First-principles data

InGaZnO4 (amorphous, quench rate = 3 K/ps), Zn atom (bonded to 4 O at 1.97 to 2.09 Å), defect-free quenched configuration #8; r2SCAN with semicore states (remark: such values missed their lab check; a learned potential made the glass); electric quadrupole interaction constant C_Q(⁶⁷Zn) 36.4 MHz